1. OsBeGe (Fdd2), element: Ge: PBEsol, harmonic one-dimensional root mean square displacement of germanium atoms at 298 K (PBEsol) 0.059 Å